DFT results

When the (100) surface plane of barium manganese rhodium phosphide (BaMnRhP2) (space group I-4m2, no. 119) (3.9-Å-thick slab) is calculated with SOGGA, the N(E) within ~0.2 eV of EF is 0.709 states/eV per atom, the spin polarization near the Fermi level is -23.72 % and the largest on-site spin moment is 3.181 μ_B.
When bismuth aluminum telluride (BiAlTe3) (space group P21/m, no. 11) is calculated with PET-MAD-S 1.6 (machine-learned potential), the E_f is -0.35 eV per atom.